Computed values

Crystal  Space group  Case  Theory  Result
SrZrGe₂O₇  C2, No. 5  -  DFT-r2SCAN  lowest zone-centre optic mode frequency (negative when imaginary) 59.54 cm^-1; relative permittivity εr (electronic contribution, averaged over directions) 3.429; directionally averaged long-wavelength refractive index 1.852
ScTi₃Ag₄ intermetallic  I4mm, No. 107  -  HSE12  density of states within about 0.2 eV of the Fermi energy 0.507 states/eV per atom
Nb₂W intermetallic  I4/mmm, No. 139  -  r²SCAN+SOC  calculated E_gap 0.00 eV
Ni2TiAl  Fm-3m  -  DFT-PBEsol  volume per atom 12.4 Å³ per atom
MgTi₂Zr intermetallic  P4mm, No. 99  -  DFT-PBEsol  elastic stiffness c33 113.3 GPa; elastic stiffness c44 55.75 GPa; direction-averaged ωp 2.898 eV; ħω_p,ab 2.910 eV; bare c-axis plasma frequency ωp,c 2.873 eV; direction-averaged ρλ 17.93 10⁻¹⁶ Ω m²
BeHgZn₂S₄ (beryllium mercury zinc sulfide)  R3m, No. 160  uniaxial ε_[11̄00] = +1.5%, ε⊥ = 0  DFT-HSE06  calculated E_gap 2.00 eV
LiTiIrSn  F-43m  -  RPA@r²SCAN  enthalpy of formation -0.74 eV per atom
YLa intermetallic  P3̄m1, No. 164  -  DFT-r2SCAN  volume per atom 35.7 Å³ per atom